Computed values

Fe₂CoNi (space group P4/mmm) (under biaxial strain of +1% in the (001) plane, other dimensions fixed) was studied in PET-OMat-S (machine-learned potential), where its strain energy equals 1.421 meV/atom and its mean in-plane stress σ_∥ (positive = tensile) equals 1.390 GPa.

Ca₃Ag₃PAs₂ (space group P6̄) (biaxial ε_∥ = -2.4%, (0001) plane) was studied in MACE-MPA-0 (machine-learned potential), where its strain energy equals 9.329 meV/atom and its mean in-plane stress σ_∥ (positive = tensile) equals -2.942 GPa.